Computed values

subsurface interstitial N under the Si-terminated TaSi2(10-12) surface, the most weakly bound atom of an adsorbed layer of 9.8 N atoms/nm² (10 per cell), with the others left on the surface, most stable site up to 2.15 Å deep / rev-vdW-DF2 (remark: the layer reconstructs the surface, and other reconstructions may be lower; metastable, as a structure with a displaced host atom lies lower) / smallest of the three nitrogen vibration frequencies in the rigid-lattice approximation: 453 cm-1 / vibrational wavenumber of N in the frozen host (intermediate mode of three): 645 cm-1 / frequency ν of the stiffest of the three localized N modes with the host held fixed: 766 cm-1